* MgIn2SeS3 [P1], +2.4% uniaxial strain along [100]: DFT-PBEsol energy relative to the unstrained cell 0.957 meV/atom, uniaxial stress, positive in tension 0.517 GPa
* GaAlN2 [R3m], +2% biaxial strain in the (0001) plane, other dimensions held: DFT-r2SCAN energy relative to the unstrained cell 13.41 meV/atom, mean in-plane stress, positive in tension 9.651 GPa
* Au2AgIn2Sn [P-4m2], -1.5% biaxial strain in the (001) plane: DFT-HSE06 (remark: doubtful) energy relative to the unstrained cell 2.787 meV/atom
* Ga2MoWO8F2 [P-4m2], uniaxial [100] strain of -0.8%: PET-OMat-S+D3(BJ) (machine-learned potential) energy relative to the unstrained cell 0.470 meV/atom, uniaxial stress, positive in tension -1.374 GPa
* Sb2Se2Te [R3m], uniaxial [0001] strain of -3%: PET-OMat-S+D3(BJ) (machine-learned potential) energy relative to the unstrained cell 2.087 meV/atom, uniaxial stress, positive in tension -0.684 GPa
* Cd3Hg3Se2Te4 [Cm], uniaxial [010] strain of +2.4%, laterally clamped: Stillinger-Weber (force field) energy relative to the unstrained cell 4.050 meV/atom, uniaxial stress, positive in tension 1.675 GPa
* Zn4OTe3 [P-43m], biaxially strained by +3% in the (001) plane, cell otherwise fixed: PET-OMAD-S (machine-learned potential) energy relative to the unstrained cell 16.49 meV/atom, mean in-plane stress, positive in tension 3.565 GPa
* CsNaPdH2 [I4mm], -0.75% isotropic strain within the (001) plane: DFT-r2SCAN energy relative to the unstrained cell 0.307 meV/atom, mean in-plane stress, positive in tension -0.294 GPa